Compound & Space group & Case & Functional & Remark & Result \\
\hline
a-InGaZnO$_4$ at a low density of 5.24 g/cm³ & - & O atom (bonded to 1 Ga and 2 Zn; 3.43 Å from the defect) at interstitial H (charge -1; as a hydroxyl; nearest metals Ga at 2.5 Å, Zn at 2.5 Å, In at 2.7 Å, Zn at 3.0 Å and In at 3.1 Å) & HSE06 on r²SCAN geometries & such values missed their lab check; a learned potential made the glass; it may ionize in a larger cell; metals trap two of the electrons, and in HSE06 such forms are almost never as stable as charge +1; includes a lasting rearrangement of the glass & C_Q(¹⁷O) 5.27 MHz \\
4H-SiC & P6$_3$mc, No. 186 & Be$_{\mathrm{Si}}$-O$_{\mathrm{i}}$ pair, 4H polytype, charge -2, Cs symmetry, local vibrational mode: the highest of 5, mainly a stretch of C-O & r2SCAN meta-GGA & - & fractional contribution of the defect's oxygen atom to the kinetic energy of the mode 0.47; fraction of the mode's kinetic energy on a C atom 1.42 Å from the defect's O atom 0.44; fractional contribution of the defect's beryllium atom to the kinetic energy of the mode 0.06; angle between the c axis and the displacement of the defect O atom 13 ° \\
hydroxylated monoclinic HfO2(-111), with 2.3 terminal OH and 2.3 bridging OH per nm² & - & surface Hf atom (bonded to 6 O, and to Cl of the adsorbate; 1.8 Å below the adsorbate-free surface's top heavy atom; one of 2 alike) beside the adsorbed product of the step O-H* + ZrCl4 → O-ZrCl3* + HCl, coverage 0.76 per nm² & PBEsol ΔSCF on r²SCAN+rVV10 geometries & its lab check passed, but had no case like this; its calibration, in a metal, may not carry over; the product may have lower forms; less sure for a transition metal in a compound & hafnium 4f7/2 ionisation energy referred to the adsorbate-free surface's vacuum level after calibration against a single measured line 21.09 eV \\
the reaction SiHOC(CH3)(CHC(CH3)(O))* → SiOC(CH3)(CHC(CH3)(O))* + H* on MnP-type RhSi(011) & - & - & non-spin-polarized r²SCAN+rVV10//rev-vdW-DF2 in VASP & the same calculation in rev-vdW-DF2 missed its lab check; these minima needn't be the lowest & forward barrier height from the neighbouring reactant-side minimum to the transition state 0.148 eV; E$_a$,rev from the local minimum directly following the TS 0.020 eV \\
beryllium–krypton neutral-atom pair in isolation & - & lowest electronic state found, head-on collision, by centre-of-mass energy & scalar-relativistic MP2 & not checked against measurements & distance of closest approach at 1000 eV 0.334 angstrom; distance of closest approach at 3000 eV 0.1957 angstrom \\
cesium–platinum neutral-atom pair in isolation & - & lowest electronic state found, classical scattering by the repulsive part of the potential, Pt striking Cs at rest, by laboratory energy & scalar-relativistic r²SCAN & not checked against measurements & nuclear stopping cross section at 247 eV 679 eV Å²; nuclear stopping cross section at 740 eV 1380 eV Å²; nuclear stopping cross section at 2468 eV 2710 eV Å²; nuclear stopping cross section at 7404 eV 4550 eV Å² \\
CHCHC(C(C)(CH))CHCHC adsorbed on Ru(10-11) & - & - & r²SCAN+rVV10//rev-vdW-DF2 & the same calculation in rev-vdW-DF2 missed its lab check & ΔE$_{form}$ (ref. CH$_4$(g) and H$_2$(g)) 8.54 eV \\
amorphous SiO$_2$ film surface with an areal OH density of 4.1/nm² & - & (cyclopentadienyl)tris(dimethylamido)hafnium adsorbed on a full inhibitor layer of acetic acid (bound by AcOH + OH* → C2H3O2* + H2O; 3.4 per nm²), less one molecule per cell,, 1.45 nm² cell & r²SCAN+rVV10 & not checked against measurements; one patch of a glass that a learned potential made; the slab has a lower form & molecular ΔE$_{ads}$ (negative for binding) -0.92 eV \\